Within MACE-MPA-0+D3(BJ) (machine-learned potential), Hf2TiS6 (P-3m1) (biaxial ε∥ = -1%, (0001) plane) is found to have a min. optical phonon freq. at Γ (imag. as negative) of 20.23 cm^-1.